Simulation summary

crystal, symmetry, case, functional, remark, result
orthorhombic In2Ba2O5, -, "Tl_In center (4-fold site), substituted fraction x = 1/8", PET-OMat-S+D3(BJ) (machine-learned potential), -, substitution energy 2.0 eV
Ga3Cu8Ca3, P-1, "Y_Ca center (15-fold site), substituted fraction x = 1/6", HISS, -, density of states within about 0.4 eV of the Fermi level 0.326 states/eV per atom
S4O15I2, P1, "Se_I center (site 1 of 2), x_Se = 25%", PBE0-1/3, "doubtful: differences from other cells or methods may come from unequal k-meshes, smearings or other settings", largest spin moment on one atom 0.283 μB
orthorhombic Bi2SiO5, Cmc21, -, SCAN0, -, computed widest gap near the Fermi level 4.974 eV; computed gap between filled and empty levels 4.974 eV
NbRuAl2, P4/mmm, "Cd substituting for Al, 5% Cd", HSE06, -, density of states within about 0.4 eV of the Fermi level 0.411 states/eV per atom
InSc3O2, Pmmn, "Ge_In center, substituted fraction x = 1/4", BLYP, doubtful: it includes the strain energy of another functional's geometry, substitution energy -0.2 eV
RbYIn2I6, R3, "neutral In vacancy (site 2 of 2), 30-atom cell", r2SCAN, -, computed widest gap near the Fermi level 2.109 eV; computed gap between filled and empty levels 0.308 eV
Mo5Ta3, R3m, "neutral V_Ta center (next to 4 Mo and 4 Ta), supercell of 32 atoms, under tantalum-rich conditions", r2SCAN+SOC, -, formation energy 3.5 eV
Ti5TaSb2, P-4m2, "neutral Ti-on-Ta antisite, 32-atom cell, from the pure elements", PBEsol, -, formation energy -0.5 eV
Ru2NbTi, P4/mmm, -, LDA, -, density of states within about 0.4 eV of the Fermi level 0.840 states/eV per atom
NiMoNb3Ti, I4/mmm, -, r2SCAN, -, volume 16 Å³/atom
Pt2RbS3, R-3m, -, PBEsol, -, hole mass (harmonic mean over directions) 1.208 m_e
Sn4S5, I4/m, -, PET-OMAD-S (machine-learned potential), -, formation energy -0.4 eV/atom
CoPd3Ni3, Imm2, -, PBEsol, without LO-TO splitting, highest zone-center phonon 259 cm-1
LiNbO3-type SnZnO3, -, "Ru_Sn center, substituted fraction x = 1/8", HSE06, doubtful: it includes the strain energy of another functional's geometry, substitution energy 2.4 eV
AlCoCl6, -, two-dimensional structure, HISS, -, electron affinity 4.9 eV
cubic Y2O3, -, "Ta_Y center (site 1 of 2), substituted fraction x = 1/16", SOGGA, "doubtful: the moment doesn't fit the electron count, so bands are partly filled on this k-mesh", net spin moment of the cell 0.594 μB; largest spin moment on one atom 0.501 μB
BaSrCdPBi, Cmc21, "(110) surface, 13.3 Å film", HSE06, -, electron affinity 2.0 eV
Mo3WSe2Te6, Cm, -, r2SCAN+rVV10, -, computed widest gap near the Fermi level 0.664 eV; computed gap between filled and empty levels 0.664 eV
PbMnBr4, P2/m, "sheet, 1 layer", PBEsol+DMFT, -, largest lasting moment of a d shell in the paramagnet 4.884 μB; largest instantaneous moment of a d shell 4.895 μB
C14 Co2Nb, -, "Ta_Nb center, substituted fraction x = 1/12", r2SCAN, -, density of states within about 0.4 eV of the Fermi level 1.145 states/eV per atom; spin polarisation near the Fermi level -19.82 %; net spin moment of the cell 45.47 μB; largest spin moment on one atom 1.802 μB
Rb2NaMnF6, -, "(100) film, about 12 Å thick, with H for the outermost F", r2SCAN, -, ionization potential 4.3 eV
Pd4Au5, I4/mmm, "(100) surface, 17.0 Å film", PBEsol, -, work function 5.0 eV
ZnAgAuPt, P4mm, "Ni_Pt center, substituted fraction x = 1/8", r2SCAN, -, substitution energy 0.8 eV
beta-As2Te3, -, "Be_Te center (6-fold site), substituted fraction x = 1/21", r2SCAN+D3(BJ), -, lattice constant a 3.965 Å; lattice constant c 29.98 Å; mean distance from the doped site to its 6 nearest neighbours 2.455 Å; change in volume per atom -3.253 %
Ag2NaCl3, I4/mmm, -, MACE-MPA-0 (machine-learned potential), -, volume 23 Å³/atom
Al3Ta4, P6/mmm, -, optB88-vdW, -, density of states within about 0.4 eV of the Fermi level 0.753 states/eV per atom
Al3PtHf3Ge2, P-62m, -, PBEsol, -, elastic constant C33 218.7 GPa; elastic constant C44 69.74 GPa; Poisson's ratio (Hill average) 0.368; longitudinal speed of sound in a polycrystal 4.311 km/s; transverse speed of sound in a polycrystal 1.969 km/s; elastic Debye temperature 257.2 K
SnNiAuIn(010) surface, C2/m, 4.1-Å-thick slab, r2SCAN, -, work function 4.4 eV
BiSr2KO5, Immm, -, PBEsol, -, mean electronic relative permittivity 4.031; long-wavelength refractive index (mean over directions) 2.008
Mo3V, -, "(010)-oriented film, ≈9-Å-thick layer, film plane {110} in the underlying cubic frame", PBEsol, doubtful, density of states within about 0.2 eV of the Fermi level 0.776 states/eV per atom
PoSe, P4/mmm, -, MS-B86bl, -, volume 30 Å³/atom